First-principles data

formula; space group; case; method; remark; result
clean MgO(100); -; etch step HBr(g) → Br (on 1 Mg) + H (on 1 O) (HBr splitting its H-Br bond, starting over Mg and O), simulation cell with a 1.41 nm² cross-section parallel to the surface; r²SCAN+rVV10; "not checked against measurements; no saddle was found"; activation barrier (from the start of the path) 0.00 eV
unsupported 3-cation-layer (001) slab cleaved from ferroelectric o-Hf₀.₅Zr₀.₅O₂ (Pca21); -; polarization along the c axis, alternating Hf/Zr layers, OH⁻ added to the positive side and H⁺ to the negative side, 1 of each per 26 Å² surface cell; r²SCAN+rVV10; not checked against measurements; "effective coordination number in cation layer 1 (counted from the polarization's positive face) 5.6; effective coordination number in cation layer 2 (counted from the polarization's positive face) 6.6; effective coordination number in cation layer 3 (counted from the polarization's positive face) 5.8"
alpha-Si3N4; P31c; interstitial Ar, in the growth that favours it most, with chemical potentials relative to the elements of 0 eV for Ar; r²SCAN with HSE06 band edges; "a lower state may be missing; not checked against measurements"; "formation energy with Fermi level at valence band top (charge 0) 3.03 eV; formation energy with Fermi level at valence band top (charge -1) 9.12 eV; formation energy with Fermi level at valence band top (charge -2) 14.37 eV; formation energy with Fermi level in mid gap 3.03 eV"
free-standing (100)-cut slab of Pbca TiO₂ (brookite) containing 6 layers of metal atoms; -; top and bottom surfaces each with 1 × (3 O removed, 2 N put in their place) per 28 Å² in-plane cell, indices in the 9.2 × 5.4 × 5.1 Å basis; r²SCAN+rVV10; not checked against measurements; "mean bond length of O bound to 3 cations (at the surface) 2.01 Å; mean Bader charge of O bound to 3 cations (at the surface) -1.24 e"
sinoite (disilicon dinitride oxide); -; carbon–vacancy defect pair (C_{N}–V_{O}), defect charge of +1; r2SCAN meta-GGA; -; "Bader charge of Si (one atom 1.3 Å from the defect's centre) 2.79 e; Bader charge of N (mean over 2 atoms 2.5 Å from the defect's centre) -2.30 e; Bader charge of Si (mean over 2 atoms 2.6 Å from the defect's centre) 3.08 e; Bader charge of N (one atom 3.0 Å from the defect's centre) -2.31 e; Bader charge of N (one atom 3.2 Å from the defect's centre) -2.31 e; Bader charge of N (one atom 3.3 Å from the defect's centre) -2.30 e"
a-InGaZnO₄ at a low density of 4.75 g/cm³; -; "In atom (bonded to 6 O; 4.00 Å from the defect) at an O vacancy holding one H (charge -1; as H on metal; the missing O was bonded to 1 In, 1 Ga and 2 Zn; nearest metals Zn at 1.7 Å, Ga at 2.0 Å, Zn at 2.3 Å, In at 2.5 Å and Zn at 3.2 Å)"; r2SCAN meta-GGA; "such values missed their lab check, which had only other elements; a learned potential made the glass; it may ionize in a larger cell; metals trap two of the electrons, and in HSE06 such forms are almost never as stable as charge +1"; "quadrupole coupling C_Q of ¹¹⁵In -203 MHz; field-gradient asymmetry η 0.67"
monoclinic gallium oxide; -; oxygen-site phosphorus, 3-fold O site (bonded to 2 tetrahedral Ga), q = -1, off-site P, without phonon–carrier scattering, defect density 1e20 cm⁻³; r²SCAN + T-matrix and Boltzmann transport; "this method missed its lab check on dopants that give free carriers; the defect's scattering is probably a little low"; "mean phonon-defect scattering rate from the force-constant change alone (1.5 THz) 9.9 ns⁻¹; mean phonon-defect scattering rate from the force-constant change alone (2 THz) 72 ns⁻¹; mean phonon-defect scattering rate from the force-constant change alone (3 THz) 110 ns⁻¹; mean phonon-defect scattering rate from the force-constant change alone (4 THz) 100 ns⁻¹; mean phonon-defect scattering rate from the force-constant change alone (6 THz) 96 ns⁻¹"
C at the asymmetric 35.4° grain boundary (1 -4 1)/(-11 -4 5) (Σ27) in bcc Mo; -; lowest-energy configuration found, 6.33 solute atoms/nm²; r2SCAN meta-GGA; the solute changed the boundary's structure; "shortest C-Mo distance 2.06 Å; mean Bader charge of the C solute atoms -1.48 e; mean Voronoi volume of the C solute atoms 10.4 Å³"
Cu; Fm-3m; cleavage on the (210) plane, cut between atomic planes 0.80 Å apart; r2SCAN meta-GGA; -; "traction (at a rigid opening of 1.4 Å) 15.1 GPa; traction (at a rigid opening of 1.9 Å) 9.35 GPa; traction (at a rigid opening of 2.6 Å) 4.48 GPa; traction (at a rigid opening of 3.6 Å) 1.34 GPa"
gas-phase dissociation MgH(NHMe) → MgH + NHMe; -; -; CCSD(T)//ωB97X-D3(BJ); not checked against measurements; bond dissociation energy at 0 K 3.28 eV
freestanding (001)-oriented monoclinic ZrO₂ (P21/c) thin film with a thickness of 6 cation layers; -; NH₃ adsorbed on both faces, 2 per 27 Å² on each; PBEsol on r²SCAN+rVV10 geometries; not checked against measurements; "surface energy (mean of both faces, relative to the crystal and free NH3 at 0 K) 0.30 J/m2; energy relative to the bulk monoclinic (P21/c) phase and free NH3 at 0 K 84.9 meV per cation; energy change from the bare film (per NH3 taken up, negative if favorable) -1.041 eV"
an isolated pair of neutral Rh and Ta atoms; -; lowest electronic state found, relative to the separate atoms; scalar-relativistic LDA; "not checked against measurements; lacks spin-orbit coupling, which matters here"; "interaction energy (1.1 Å apart) 127.6 eV; interaction energy (1.2 Å apart) 74.64 eV; interaction energy (1.3 Å apart) 41.90 eV; interaction energy (1.4 Å apart) 21.61 eV; interaction energy (1.5 Å apart) 9.171 eV; interaction energy (1.6 Å apart) 1.669 eV"
the aqueous oxidation of the Si-Si bond of SiF-Si under the dimer of a nine-atom cage cut from Si(100) and capped with H (a cluster model of silicon) by peracetic acid; -; 3 further explicit waters, etchant at 1 mol/L, multistep oxidation; LC-ωPBE-D3(BJ)/SMD//B3LYP-D4; "this method missed its lab check; the change with temperature is unreliable"; log10 of the Eyring rate per bond in s⁻¹ (80 °C, 1 mol/L of etchant) -1.5
Si–F bond breaking by H₃PO₄-assisted water attack on the Si(OSiH₃)₃–F cluster model of fluorinated SiO₂ in aqueous media; -; 3 additional explicit H₂O, etchant at 1 mol L⁻¹, associative reaction path; r²SCAN-D4/SMD//B3LYP-D4; "this method missed its lab check; a structure keeps a stray imaginary mode"; Gibbs energy of the second intermediate relative to the separated reactants (adduct, 25 °C) 54.7 kJ/mol
HfSb; P2₁3; geometry optimized at the r²SCAN level; r²SCAN + Boltzmann transport with a constant mean free path; "this method missed its lab check; the mean Hall coefficient's sign depends on the scattering that is assumed; the bands' parts of the mean Hall coefficient nearly cancel, so unequal scattering could change even its sign"; ordinary weak-field Hall coefficient at 295 K (negative if electron-like) 1.01 ×10⁻¹⁰ m³/C
baddeleyite-type hafnium oxide; -; silicon–tin defect pair (Si_{Hf}–Sn_{Hf}), charge +1, C1 symmetry, local vibrational mode: the highest of 3, mainly a stretch of O-Si; r2SCAN meta-GGA; its lab check passed, but had no case like this; "harmonic wavenumber 916 cm-1; harmonic wavenumber (³⁰Si in place of ²⁸Si at the defect's Si) 907 cm-1"
tantalum (Ta); Im-3m; biaxial tension, εxx = εyy, σzz = 0, z ⊥ (110); RPBE; "not checked against measurements; in r2SCAN an instability sets in before the peak"; "ideal biaxial strength (first peak of the true stress) 14.9 GPa; engineering biaxial strain at the peak stress 12 %"
S impurity at the Σ7 (321)[-111] symmetric tilt grain boundary of face-centered cubic Ir; -; A = 0.83 nm² per solute; RPBE; only its sign in r2SCAN was checked against measurements; Rice-Wang change in the work of separation per solute atom (negative if embrittling) (solute left where the cleavage finds it) -1.89 eV
decomposition of Si2Cl6* to SiCl2SiCl3* + Cl* over silicon-terminated tetragonal MoSi2(112) with preadsorbed oxygen (9.7 atoms/nm²); -; 1.24 nm² cell; harmonic transition-state theory on rev-vdW-DF2; "this method missed its lab check on clean surfaces' barriers; the layer has a lower arrangement that the search missed; the surface itself rearranges; counts from the reactant's rearranged layer; the search may have missed a lower arrangement of the layer; may include a further rebuilding of the surface; the barrier may be too low, as DFT didn't follow the whole path"; log10 of the reaction probability per collision from the gas (300 °C, if the layer doesn't block it) -8.0
LuRh3C; Pm-3m; r2SCAN structure; r²SCAN+SOC + Boltzmann transport with a constant mean free path; "the same calculation in r2SCAN missed its lab check; the mean Hall coefficient's sign depends on the scattering that is assumed"; ordinary weak-field Hall coefficient at 295 K (negative if electron-like) -14.5 ×10⁻¹⁰ m³/C
gaseous LuF⁺; -; doublet, cation of: lutetium monofluoride; ωB97X-D3(BJ); -; Lu-F distance 1.861 Å
amorphous In-Ga-Zn-O (In:Ga:Zn = 10:1:1); -; "O vacancy (charge +1; the missing O was bonded to 2 In and 1 Ga; nearest metals Ga at 2.0 Å, In at 2.3 Å, In at 2.7 Å, Zn at 3.6 Å and Ga at 3.8 Å)"; r2SCAN meta-GGA; "not checked against measurements; a learned potential made the glass; this form is never the stable one in HSE06"; "standard deviation of the whole ESR pattern from In, Ga and H hyperfine splittings 86.4 mT; standard deviation of the whole ESR pattern from In, Ga and H hyperfine splittings (without the nucleus that adds most) 50.3 mT; participation ratio of the spin (as a share of a cell of about 180 atoms) 0.037"
amorphous In-Ga-Zn-O (In:Ga:Zn = 4:2:3); -; "O atom (of a hydroxyl; neighbours Zn at 2.02 Å (which has 4 O), In at 2.29 Å (6 O), Zn at 2.32 Å (5 O); H at 0.970 Å; 0.97 Å from the defect) at interstitial H (charge +1; as a hydroxyl; nearest metals Zn at 2.3 Å, Zn at 2.6 Å, Zn at 2.7 Å, In at 2.8 Å and In at 2.8 Å), broadening = 1 eV, energy calibrated to expt. ZnO peak"; LAK with a full core hole on r²SCAN geometries; "such values missed their lab check; a learned potential made the glass"; "onset of the O K-edge absorption (where the cross-section reaches 0.25 Mb) 533.08 eV; centroid of the O K-edge absorption (over 528 to 548 eV) 539.13 eV; peak energy of the O K-edge absorption (1st of 3 peaks) 535.2 eV; peak energy of the O K-edge absorption (2nd of 3 peaks) 539.9 eV; peak energy of the O K-edge absorption (3rd of 3 peaks) 543.7 eV"
sublimation 1/2 Ga2(tBu)2(NEtMe)2Cl2(s) → GaC7ClH17N(g); -; molecular solid in P-421c, primitive cell of 4 formula units, assumed to pack like the corresponding aluminum compound; PBE0-D4//rev-vdW-DF2; the same calculation in rev-vdW-DF2 missed its lab check on differences between like compounds; "static sublimation energy (no vibrations) 159.4 kJ/mol; sublimation enthalpy at 298 K (estimated as the static energy minus 2RT) 154.5 kJ/mol"